| crystal | symmetry | case | experimental value | method | remark | computed bandgap [eV] |
|---|---|---|---|---|---|---|
| trigonal NiPd2Sb6 | #162 | - | - | SCAN+rVV10 | - | 0.00 |
| tetragonal InPd2La2 | #127 | - | - | HSE06 hybrid DFT | - | 0.00 |
| triclinic WCuO4(110) surface | #2 | 6.9 Å film | bulk WCuO4 (P-1): band gap 2.3 eV | HISS | not the ground state | 3.84 |
| BaPtGa3 | - | (100) film, about 11 Å thick, with In for the outermost Ga | - | HSE12s | - | 0.00 |